Calculations on potassium on the scandium site in ordered Sc0.125Al0.875N [Cm, no. 8] (ordered alloy) with HSE06 (remark: the host's gap may be too narrow) yield an E(-1/-2) - E_VBM of 2.43 eV and an E_CBM - E(-1/-2) of 2.91 eV.
Calculations on an In atom (bonded to 6 O at 2.10 to 2.28 Å) in amorphous mixed oxide of indium, gallium and zinc in the atomic proportions 3:1:1 (sample 5, generated by quenching, no defect introduced) with LAK on r²SCAN geometries (remark: such values missed their lab check, which had only other elements; a learned potential made the glass) yield a ¹¹⁵In quadrupolar coupling constant C_Q of 156 MHz.
With RPBE on r²SCAN geometries, we obtain for germanium diffusing by the vacancy mechanism in Ta2AlC [P63/mmc, no. 194] (replacing aluminum, with an aluminum-site vacancy as its partner) (remark: not checked against measurements) an impurity–vacancy binding energy (positive if attractive) of 0.22 eV.
Calculations on the metal atom (of those within 4 Å) whose 1s level changes most at an O vacancy (charge +2) in amorphous mixed oxide of indium, gallium and zinc in the atomic proportions 2:1:1 with LAK ΔSCF on r²SCAN geometries (remark: not checked against measurements; a learned potential made the glass; without the cell's charged background, about 0.2 eV higher per unit of positive charge; some sites aren't minima in HSE06; most sites include a lasting rearrangement of the glass) yield a Zn 2p BE shift vs. the defect-free film's Zn mean (average of 12 Zn sites) of 0.34 eV, a lowest Zn 2p chemical shift from the mean zinc binding energy in the defect-free film (12 sites where the atom is zinc) of -0.12 eV, a Zn 2p BE shift vs. the defect-free film's Zn mean (highest of 12 sites occupied by Zn) of 1.01 eV, a mean Zn 2p binding energy of the 3 sites bound to 3 O minus that of all Zn atoms in the defect-free film of 0.68 eV and a mean Zn 2p binding energy of the 8 sites bound to 4 O minus that of all Zn atoms in the defect-free film of 0.23 eV.